Crystal; Symmetry; Case; Theory; Remark; Result
Sn4AgPd; P4/mmm; -; WC; -; ΔEf -0.21 eV per atom
Ge4Si3C; Pm; -3.6% equibiaxial strain in (100); SG4; -; volume 17.4 A^3/atom
Be2CdZnSe2S2; C2; -; r²SCAN; -; "density 4.431 g/cm³; mean nearest-neighbour distance 2.254 Å; lattice parameter a 12.17 Å; cell length b 5.333 Å; c 5.350 Å; ∠(a, c) of the conventional cell 115.6 degrees"
Nb3Hf; P4/mmm; -; r²SCAN; -; "lattice parameter a 4.754 Å; c 3.346 Å; density 10.04 g/cm³; mean nearest-neighbour distance 2.907 Å"
AlK2H5; P4/mmm; -; PET-MAD-S 1.6+D3(BJ) (machine-learned potential); -; volume 15.0 A^3/atom
Zn3Hg3Se4Te2; Cm; -; rMS-RPBEl; doubtful: the gap is so narrow that the bands may be crossed or inverted; computed minimum direct band gap 0.088 eV
LaSc2Si3; P4/mmm; -; PET-OMat-S (machine-learned potential); without LO-TO splitting; maximum zone-center phonon frequency (no LO-TO splitting) 261 cm⁻¹
CuSnGe; F-43m; -; SOGGA; -; frequency of the lowest Γ-point optical mode (negative values denote imaginary frequencies) 126.5 cm⁻¹
KRbF2; Fm-3m; -; HSE06; -; volume 18.4 A^3/atom
Zn3S2Te; P3m1; ε_biax = -1.5% in the (0001) plane, all other strains zero; PET-MAD-S 1.6 (machine-learned potential); -; "E(ε) − E(0) 4.917 meV/atom; ⟨σ∥⟩ (tension positive) -2.418 GPa"
NbMnSc2O7; Cm; -; PBEsol+SOC; -; "highest spin moment of any atom 3.454 Bohr magnetons; highest atom-resolved orbital moment mL in absolute value 0.017 Bohr magnetons"
RuNbVTa; Imma; -; PBEsol; -; ΔEf -0.20 eV per atom
Zn2CdBe3Se6; P3m1; -; r²SCAN; -; hole conductivity effective mass (directional harmonic mean) 0.508 m₀
Ga2In2AsP3; R3m; under 0.5 GPa; HSE06; -; computed E_gap 0.76 eV
HgMoN2; P63mc; -; RPA@r2SCAN; doubtful: it includes the strain energy of another functional's geometry; ΔEf 0.17 eV per atom
HgTl2SiSe4; I-42m; under 1 GPa; HISS+SOC; -; computed E_gap 1.28 eV
Al2Pd3Y; P6/mmm; -; HSE06; -; ΔEf -1.04 eV per atom
Ga3Ni4Ge; P4/mmm; -; PBEsol; -; ΔEf -0.35 eV per atom
Sc2LiNaSe4; I-4; -; PBEsol; -; "elastic tensor component C13 27.46 GPa; elastic tensor component C33 27.65 GPa; elastic tensor component C44 9.51 GPa; Hill-averaged Poisson ratio 0.408; isotropic aggregate VP 3.344 km/s; S-wave velocity of the polycrystalline material 1.318 km/s"
SrCaYAgSe4; P2/m; +1.6% biaxial strain in the (001) plane; PBEsol; -; "E(ε) − E(0) 3.486 meV/atom; ⟨σ∥⟩ (tension positive) 1.359 GPa"
CsH2I; Pmmn; -; rVV10; doubtful; hole conductivity effective mass (directional harmonic mean) 1.489 m₀
TiTa2W3; P-3m1; -; PBEsol; -; ΔEf -0.05 eV per atom
Ga2Al3P5; I-4m2; -; r²SCAN; -; volume 20.4 A^3/atom
Ti3MoC3N; R3m; -; PBEsol; -; computed E_gap 0.00 eV